First-principles data

[rev-vdW-DF2] cleavage of adsorbed N2H4 into 2 surface-bound NH2 fragments on the (0001) surface of ruthenium already carrying 2.5 acetylacetonate groups per square nanometer, 1.59 nm² cell, acac: acetylacetonate (remark: this method missed its lab check on clean surfaces' barriers; the clean surface's cell may differ in width): ΔE_a,app (covered − clean), with gas-phase reference states = -0.16 eV